{"compound": "Ga2Al2N3P", "space_group": "Cmm2", "method": "r²SCAN", "formation energy [eV/atom]": -0.75}
{"compound": "CsRbGeBr4", "space_group": "I4mm, #107", "method": "MACE-MPA-0+D3(BJ) (machine-learned potential)", "shear modulus (Hill average) [GPa]": 7.30, "Young's modulus (Hill average) [GPa]": 19.06, "elastic constant C11 [GPa]": 38.79, "elastic constant C12 [GPa]": 5.05, "elastic constant C13 [GPa]": 6.53, "elastic constant C33 [GPa]": 33.38}
{"compound": "Li3SbS4", "space_group": "P-43m, #215", "system": "(001) plane strained biaxially by -0.5%", "method": "r2SCAN+SOC", "calculated smallest direct gap [eV]": 1.706}
{"compound": "Cs2Li2MgZnS4", "space_group": "C222, #21", "method": "r²SCAN", "highest zone-centre vibration of the computed cell [cm⁻¹]": 454.8, "energy of mixing from CsLiMgS2 and CsLiZnS2 in the I-4m2 structure [meV/atom]": 2.714}
{"compound": "MgHfSiO5", "space_group": "C2/c, #15", "method": "DD-RSH-CAM", "calculated smallest direct gap [eV]": 8.419}
{"compound": "AuLi2PSe4", "space_group": "I-42m", "method": "r²SCAN", "formation energy [eV/atom]": -0.58}
{"compound": "YSeO", "space_group": "Cmce", "method": "GGA-PBEsol", "lowest optical phonon at the zone centre (negative if imaginary) [cm⁻¹]": 49.94}
{"compound": "AlBNP", "space_group": "P3m1, #156", "system": "-2% uniaxial deformation along [1-100]", "method": "GGA-PBEsol", "energy relative to the unstrained cell [meV/atom]": 5.047, "uniaxial stress, positive in tension [GPa]": -6.969}
{"compound": "GeNb3C3Sn", "space_group": "Pmm2, #25", "system": "(001) plane strained biaxially by +1%", "method": "r2SCAN+SOC", "density of states within about 0.2 eV of the Fermi level [states/eV per atom]": 0.467}
{"compound": "GeSe2", "space_group": "I4/mcm, #140", "method": "LDA", "density of states within about 0.2 eV of the Fermi level [states/eV per atom]": 0.134}
{"compound": "BeAl2SiAs4", "space_group": "I-42m", "method": "AM05", "remark": "doubtful", "mean electronic relative permittivity": 10.15, "long-wavelength refractive index (mean over directions)": 3.186}
{"compound": "RbSr3ZnPAs2", "space_group": "Pmm2, #25", "method": "PET-OMAD-S (machine-learned potential)", "remark": "without LO-TO splitting", "highest zone-center phonon [cm-1]": 240}
{"compound": "Ga3Al2P2Sb3", "space_group": "R3m, #160", "method": "GGA-PBEsol", "volume [Å³/atom]": 25.1}
{"compound": "Cd7S2Te5", "space_group": "R3m, #160", "method": "GGA-PBEsol", "elastic constant C44 [GPa]": 12.42, "Poisson's ratio (Hill average)": 0.353, "longitudinal speed of sound in a polycrystal [km/s]": 3.370, "transverse speed of sound in a polycrystal [km/s]": 1.606, "elastic Debye temperature [K]": 170.7}
{"compound": "Mn5Pd", "space_group": "P4/mmm, #123", "method": "GGA-PBEsol", "remark": "doubtful", "transverse speed of sound in a polycrystal [km/s]": 3.321, "elastic Debye temperature [K]": 485.7}
{"compound": "SrCaBiI", "space_group": "R3m, #160", "method": "PET-OMAD-S (machine-learned potential)", "elastic constant C44 [GPa]": 13.38, "Poisson's ratio (Hill average)": 0.260, "longitudinal speed of sound in a polycrystal [km/s]": 2.768, "transverse speed of sound in a polycrystal [km/s]": 1.577, "elastic Debye temperature [K]": 156.9}